a-TiO$_{2}$ slab with 4.1 surface OH per nm², reaction [C4H12NSi]* + Ru(tmm)(CO)3 → [C4H12NSi]Ru(tmm)(CO)2* + CO (Ru(tmm)(CO)3 = tricarbonyl(trimethylenemethane)ruthenium) at a full inhibitor layer of bis(dimethylamino)dimethylsilane (bound by SiMe2(NMe2)2 + H* → SiC4H12N* + C2H7N; 2.0 per nm²), 10 Pa gas pressure, 1.46 nm² cell / transition-state theory on HSE06-D3(BJ)//r2SCAN+rVV10 (remark: not checked against measurements; an unconfirmed saddle; one patch of a glass that a learned potential made; with estimated vibrations) / log10 of the net rate per site in s⁻¹, ignoring competing reactions (150 °C): -17.3 / log10 of the net rate per site in s⁻¹, ignoring competing reactions (250 °C): -14.2 / log10 of the net rate per site in s⁻¹, ignoring competing reactions (350 °C): -12.1
Hf$_{0.75}$Zr$_{0.25}$O$_{2}$, polar orthorhombic Pca21 structure, O sublattice 1.56% vacant with no charge compensation, stress-free, one Hf$_{24}$Zr$_{8}$O$_{63}$ SQS, monodomain, 1 = long axis, 3 = polarization direction with fluorite as the nonpolar reference / HSE06 (remark: not checked against measurements) / elastic constant C11: 373 GPa / elastic constant C22: 411 GPa / elastic constant C33: 396 GPa / elastic constant C23: 130 GPa / elastic constant C13: 106 GPa / elastic constant C12: 143 GPa
aqueous conversion of [Zn(C8H4O4)(H2O)5] (octahedral, singlet, ligand bound by 1 carboxyl O) to [Zn(C8H4O4)(H2O)4] (trigonal bipyramidal, singlet, ligand bound by 1 carboxyl O), balanced by liquid water; ligand, in any protonation state: phthalate / r2SCAN-D4/SMD//B3LYP-D4 with no outer waters (remark: not checked against measurements) / standard Gibbs energy change at 25 °C: 13.9 kJ/mol
H transfer to the surface, AlH$_{3}$(N(CH$_{3}$)$_{3}$)* → AlH$_{2}$(N(CH$_{3}$)$_{3}$)* + H*, on Al-terminated RuAl(100) / harmonic transition-state theory on r2SCAN+rVV10//rev-vdW-DF2 (remark: the same calculation in rev-vdW-DF2 missed its lab check on barriers) / log10 of the forward rate constant in s⁻¹ (200 °C): 3.2 / log10 of the forward rate constant in s⁻¹ (300 °C): 5.0 / log10 of the forward rate constant in s⁻¹ (400 °C): 6.2 / log10 of the backward rate constant in s⁻¹ (300 °C, per site at unit coverages): 11.2 / log10 of the reaction probability per collision from the gas (300 °C): 0.0